Calculated properties

With r2SCAN meta-GGA, we obtain for YLuO3 (#156) ((0001) biaxial strain, ε = -1%) a strain normal to the (0001) plane of 1.136 %. With PBE+D3(BJ), we obtain for Sb16Te3 (#166) ((0001) biaxial strain, ε = +2%) a strain normal to the (0001) plane of -2.129 %. With GGA-PBEsol, we obtain for ZrMoN2 (#187) ((0001) biaxial strain, ε = +1.5%) a strain normal to the (0001) plane of -0.795 %. With PBE+D3(BJ), we obtain for WS2 (P63/mmc) (-1% biaxial strain in the (0001) plane) a strain normal to the (0001) plane of 0.340 %.